r2SCAN+rVV10 gives Cs3La2DyTe6 [No. 12] a zz component of the La electric-field-gradient tensor in its principal axis system of 2.33 ×10²¹ V/m², an electric field gradient asymmetry η at the lanthanum nucleus of 0.08, an absolute value of the nuclear quadrupole coupling constant of lanthanum of 11.6 MHz and a max. NQR freq. (La) of 2.49 MHz. In the lab, Na4SnGe2S6 (monoclinic) shows a band gap of 2.06 eV. DFT-HSE06 gives Na4SnGe2S6 [No. 5] a calculated bandgap of 2.7 eV. DFT-r2SCAN predicts that CaRh2As2 [No. 129] has a bulk modulus B of 128 GPa. r2SCAN+rVV10 shifted to the HSE06 gap gives La2GeAt2 [No. 164] a refractive index perpendicular to the c axis at 589 nm of 2.63 and a refractive index nc at 589 nm of 2.98.